Compound & Case & Theory & Remark & Result \\
\hline
gas-phase reaction AgCl(CO) → AgCl + CO & - & ωB97M(2)//PBE0-D3(BJ) & not checked against measurements & bond-breaking enthalpy at 298 K 110.0 kJ/mol \\
ζ-Nb$_{2}$O$_{5}$ & As-on-Nb substitution & r²SCAN with HSE06 band edges & - & zero-phonon line for hole capture in charge state -2 2.74 eV; Franck–Condon relaxation energy on hole trapping by the -2 charge state 0.80 eV; mean phonon energy of the q → q + 1 hole-capture transition with q = -2 74 meV; Huang–Rhys factor (lower bound) for hole capture in the -2 charge state 10.8; classical barrier ΔE$_{b}$ for non-radiative hole capture in the -2 charge state 1.18 eV; photoluminescence linewidth at 300 K for recombination of a valence-band hole with the defect in charge state -2 0.61 eV \\
La- and Mo-codoped o-HfO$_{2}$ (Pca2₁), La at 12.5% and Mo at 6.25% of the cation sublattice & stress-free, one Hf$_{26}$La$_{4}$Mo$_{2}$O$_{64}$ SQS, most favourable unconstrained ferroelectric reversal path identified in a cell of 32 f.u. & r²SCAN+rVV10 & - & volume per cation site at the transition state 34.95 Å^3; theoretical VBM–CBM gap (at the transition state) 2.30 eV \\
gas-phase reaction Ti(NEt2)(OMe)3 → Ti(NHEt)(OMe)3 + C2H4 & - & ωB97M-V//PBE0-D3(BJ) & not checked against measurements & single-step enthalpy barrier at 298 K 277.7 kJ/mol; G$_{TS}$ − G$_{reactants}$ at 298 K and 1 bar, single step 279 kJ/mol; G$_{TS}$ − G$_{reactants}$ at 500 K and 1 bar, single step 280 kJ/mol; G$_{TS}$ − G$_{reactants}$ at 700 K and 1 bar, single step 280 kJ/mol \\